r²SCAN run on Ti5Ni6Al(001) surface (Immm), t_film = 17.9 Å finished: E_vac − E_F = 4.0 eV
BLYP run on Co2Pt(100) surface (C2/m), t_film = 15.4 Å finished: E_vac − E_F = 4.5 eV